Formula  Symmetry  Theory  Result
Nb<sub>3</sub>Ba<sub>2</sub>NaO<sub>10</sub>  Amm2  DFT-HSE06  computed direct gap E<sub>g</sub>^dir 3.07 eV
BaFeC<sub>2</sub>O<sub>6</sub>  C2/m  r²SCAN+U  computed direct gap E<sub>g</sub>^dir 3.14 eV
Mn<sub>2</sub>Sr<sub>3</sub>O<sub>8</sub>  R-3m  DFT-r2SCAN  crystal density 4.67 g cm⁻³; signed distance to the hull of all other phases (positive above) -34 meV atom⁻¹; cohesion energy 5.20 eV atom⁻¹
WCdCa<sub>2</sub>O<sub>6</sub>  P2<sub>1</sub>/c  r²SCAN+U  crystal density 6.20 g cm⁻³